DFT (r2SCAN) run on crystalline Ir3W on amorphous Al2O3 with 7 O/nm² between them (remark: a learned potential made the glass) finished: vacuum work function of the electrode cleaved from the insulator = 6.224 eV, unrelaxed work of adhesion = 1.582 J m-2
DFT (r2SCAN) run on crystalline RuTi/a-ZrO2 interface, interfacial oxygen 4.5 nm⁻² (remark: a learned potential made the glass) finished: vacuum work function of the electrode cleaved from the insulator = 4.571 eV, unrelaxed work of adhesion = 3.978 J m-2
DFT (r2SCAN) run on crystalline Zr3TaN4/a-HfO2 interface (remark: a learned potential made the glass) finished: vacuum work function of the electrode cleaved from the insulator = 4.157 eV, unrelaxed work of adhesion = 1.280 J m-2
DFT (r2SCAN) run on largely disordered BeRe/a-Al2O3 interface (remark: a learned potential made the glass) finished: vacuum work function of the electrode cleaved from the insulator = 4.453 eV, unrelaxed work of adhesion = 2.559 J m-2